First-principles data

## NaPaF5 [C2/c]
r2SCAN shifted to the HSE06 gap results
photon energy at which the direct absorption coefficient reaches 1 μm⁻¹: 3.64 eV
calculated E_onset − Eg: 0.13 eV
photon energy at which the direct absorption coefficient reaches 10 μm⁻¹: 6.14 eV
absorption coefficient at 589 nm from direct transitions: 0.00 per μm
limiting efficiency of a 0.5-micrometre-thick solar cell based on the direct absorption spectrum: 0.4 %

## rubidium cerium bismuth sulfide Rb₄Ce₃BiS₈ [R3̄m, no. 166]
r2SCAN+rVV10 shifted to the HSE06 gap results
photon energy at which the direct absorption coefficient reaches 1 μm⁻¹: 3.29 eV
calculated E_onset − Eg: 0.11 eV
photon energy at which the direct absorption coefficient reaches 10 μm⁻¹: 5.56 eV
absorption coefficient at 589 nm from direct transitions: 0.00 per μm
limiting efficiency of a 0.5-micrometre-thick solar cell based on the direct absorption spectrum: 1.7 %